compound  system  theory  remark  Fermi contact hyperfine constant of ⁷⁵As [MHz]  b(⁷⁵As) (anisotropic hf term, A∥ = a + 2b) [MHz]
ZB gallium arsenide  Se–O defect pair (Se(As)–O(As)), charge +1, spin 1/2, about Cs symmetry, nucleus: As with 4 Ga at 2.43 to 2.46 Å, 6.32 Å from the atom with the most spin  DD-PBE0 on HSE06 geometries  this charge is never the stable one; the isotropic part lacks core polarization  15.8  4.88